Computed values

When a TaNb2Ru5(100) slab [Pbam] (5.4 Å thick film) is calculated with hybrid DFT (HSE06), the DOS within ~0.2 eV of EF is 0.821 states/eV per atom. When a Pt2CuZn(100) slab [I4/mmm] (9.9 Å thick film) is calculated with DFT (r2SCAN), the DOS within ~0.2 eV of EF is 0.334 states/eV per atom. We ran DFT (r2SCAN) on a VSn2(101) slab [I4/mcm] (6.2 Å thick film) and found that its DOS within ~0.2 eV of EF is 0.423 states/eV per atom, its spin polarisation in the vicinity of the Fermi level is 60.79 % and its highest spin moment of any atom is 1.683 μ_B. We ran DFT (r2SCAN) on a (110) film of AuAg8 (about 12 Å thick ({100} on the underlying cubic axes)) and found that its DOS within ~0.2 eV of EF is 0.286 states/eV per atom. We ran DFT (PBEsol) on a PdAu2(11-20) slab [R-3m] (8.5 Å thick film) and found that its DOS within ~0.2 eV of EF is 0.525 states/eV per atom. When a Co4Ni5(001) slab [I4/mmm] (5.2 Å thick film) is calculated with r2SCAN+rVV10, the DOS within ~0.2 eV of EF is 0.856 states/eV per atom, the spin polarisation in the vicinity of the Fermi level is -70.67 % and the highest spin moment of any atom is 2.118 μ_B. When PtNiZn3 [C2/c] is calculated with vdW-DF3-opt2, the DOS within ~0.2 eV of EF is 0.297 states/eV per atom. When a HfGaAl(001) slab [P4/nmm] (14.0 Å thick film) is calculated with hybrid DFT (HSE06), the DOS within ~0.2 eV of EF is 0.422 states/eV per atom. When a sheet of TaMoS2Se2 [P2/m] (3 layers) is calculated with DFT (r2SCAN), the DOS within ~0.2 eV of EF is 0.475 states/eV per atom. We ran DFT (PBEsol) on a Ta3W(0001) slab [R-3m] (3.8 Å thick film) and found that its DOS within ~0.2 eV of EF is 0.995 states/eV per atom. When a (11-20) slab of Mg2InN (thickness: approx. 8 Å, indexing: ordered cell, substitution: Tl for outermost In) is calculated with hybrid DFT (HSE06) (remark: doubtful), the DOS within ~0.2 eV of EF is 0.192 states/eV per atom. We ran mBEEF on a (100) film of MgScHf (about 8 Å thick) and found that its DOS within ~0.2 eV of EF is 1.173 states/eV per atom. When Ca3Y [P4/nmm] is calculated with v2-sregTM, the DOS within ~0.2 eV of EF is 1.366 states/eV per atom. When Ti2NSb [P63/mmc] is calculated with hybrid DFT (HSE06), the DOS within ~0.2 eV of EF is 0.360 states/eV per atom. When Ti6In2N [P-3m1] is calculated with hybrid DFT (HSE06), the DOS within ~0.2 eV of EF is 0.823 states/eV per atom. We ran r2SCAN+rVV10 on Ti3MoAl2 [P-3m1] and found that its DOS within ~0.2 eV of EF is 0.392 states/eV per atom.